Computed values

Calculations on an interstitial Ir atom (Ir_i) in 4H-SiC (4H polytype, charge 0, spin 1/2, about C1 symmetry, nucleus: C with 4 Si at 1.88 to 1.90 Å, 3.01 Å from the atom with the most spin) with HSE06 yield a ¹³C hyperfine A-tensor eigenvalue closest to zero of 19.9 MHz, a ¹³C hyperfine tensor eigenvalue with the second-largest absolute value of 20.0 MHz, a ¹³C hyperfine principal value Azz (largest in magnitude) of 27.8 MHz and a core-polarization contribution to the ¹³C isotropic hyperfine coupling constant of -2.21 MHz.

Calculations on Cd on a lattice site (Cd_C) in cubic diamond (C) (charge 0, spin 1, about C3v symmetry, nucleus: C with 3 C at 1.48 to 1.50 Å and 1 Cd at 1.92 Å, with the most spin, mean of 3 alike) with HSE06 yield a ¹³C hyperfine A-tensor eigenvalue closest to zero of 3.14 MHz, a ¹³C hyperfine tensor eigenvalue with the second-largest absolute value of 4.42 MHz, a ¹³C hyperfine principal value Azz (largest in magnitude) of 76.7 MHz and a core-polarization contribution to the ¹³C isotropic hyperfine coupling constant of -29.7 MHz.